First-principles data

B3LYP-D4/C-PCM with no outer waters predicts that aqueous-phase [Co(H2PO2)(H2O)5]+ (octahedral, quartet, ligand bound by 1 O; ligand, in any protonation state: hypophosphite) has a O-H bond length of the most positive H of 0.971 Å, a zero-point energy of 395.7 kJ/mol and a coordination number of Co of 6.
B3LYP-D4/C-PCM with no outer waters gives [MoF3(OH)3]²⁻ dissolved in water (octahedral, triplet) (remark: a species may have a lower form) a O-H bond length of the most positive H of 0.971 Å, a zero-point energy of 115.0 kJ/mol and a coordination number of Mo of 6.
B3LYP-D4/C-PCM with no outer waters gives the dication [Co(C3H10N2)(H2O)4]²⁺ in water (octahedral, quartet, ligand bound by 2 amine N; ligand, in any protonation state: 1,3-diaminopropane) a O-H bond length of the most positive H of 0.971 Å, a zero-point energy of 635.1 kJ/mol and a coordination number of Co of 6.
B3LYP-D4/C-PCM with no outer waters predicts that aqueous [GaCl2(H2O)4]⁺ (octahedral, singlet) has a O-H bond length of the most positive H of 0.974 Å, a zero-point energy of 264.3 kJ/mol and a coordination number of Ga of 6.
B3LYP-D4/C-PCM with no outer waters gives [Al(C6H5O7)(H2O)3] in aqueous solution (octahedral, singlet, ligand bound by 1 alcohol O and 2 carboxyl O, protonated at carboxyl O; ligand, in any protonation state: citrate) a O-H bond length of the most positive H of 0.972 Å, a zero-point energy of 513.5 kJ/mol and a coordination number of Al of 6.
B3LYP-D4/C-PCM with no outer waters predicts that aqueous-phase [Cu(NCS)(H2O)5]+ (octahedral, doublet, ligand bound by 1 N; ligand, in any protonation state: thiocyanate) has a O-H bond length of the most positive H of 0.972 Å, a zero-point energy of 345.3 kJ/mol and a coordination number of Cu of 6.
B3LYP-D4/C-PCM with no outer waters predicts that aqueous [Fe(OH)2(H2O)3] (distorted trigonal bipyramidal, quintet) has a O-H bond length of the most positive H of 0.971 Å, a zero-point energy of 250.6 kJ/mol and a coordination number of Fe of 5.
B3LYP-D4/C-PCM with no outer waters gives the dication [Ru(NH3)5(OH)]²⁺ in water (octahedral, doublet) a O-H bond length of the most positive H of 0.971 Å, a zero-point energy of 549.6 kJ/mol and a coordination number of Ru of 6.
B3LYP-D4/C-PCM with no outer waters gives aqueous-phase [Sn(NH3)2(OH)(H2O)]+ (distorted seesaw, singlet) a O-H bond length of the most positive H of 0.971 Å, a zero-point energy of 291.3 kJ/mol and a coordination number of Sn of 4.
B3LYP-D4/C-PCM with no outer waters predicts that aqueous-phase [Co(C3H2O4)(H2O)4]+ (octahedral, singlet, ligand bound by 2 carboxyl O; ligand, in any protonation state: malonate) has a O-H bond length of the most positive H of 0.974 Å, a zero-point energy of 418.6 kJ/mol and a coordination number of Co of 6.
B3LYP-D4/C-PCM with no outer waters predicts that [Si(C6H5O2)2(OH)2] in aqueous solution (tetrahedral, singlet, ligand bound by 2 phenolic O, protonated at phenolic O ×2; ligand, in any protonation state: catecholate) has a O-H bond length of the most positive H of 0.969 Å, a zero-point energy of 598.2 kJ/mol and a coordination number of Si of 4.
B3LYP-D4/C-PCM with no outer waters gives aqueous-phase [Ga(C2H4NO2)2(H2O)2]+ (octahedral, singlet, ligand bound by 2 amine N and 2 carboxyl O; ligand, in any protonation state: glycinate) a O-H bond length of the most positive H of 0.973 Å, a zero-point energy of 505.9 kJ/mol and a coordination number of Ga of 6.